First-principles data

HSE run on monoclinic HfO2 (P21/c), vacancy of O, on the O site with 4 Hf neighbours at a mean 2.20 Å, net spin 1 μB at charge +1 and 0 μB at charge 0, in a metastable form at charge +1 (remark: such values missed their lab check) finished: Franck–Condon shift dFC in charge state +1, from the geometry of charge state 0 = 1.01 eV, dimensionless Huang–Rhys coupling constant S for the defect relaxing in charge state +1 from its charge 0 geometry = 31, effective phonon energy at charge +1, +1/0 configuration coordinate = 26 meV, Franck–Condon shift dFC in charge state 0, from the geometry of charge state +1 = 1.00 eV, dimensionless Huang–Rhys coupling constant S for the defect relaxing in charge state 0 from its charge +1 geometry = 30, effective phonon energy at charge 0, +1/0 configuration coordinate = 27 meV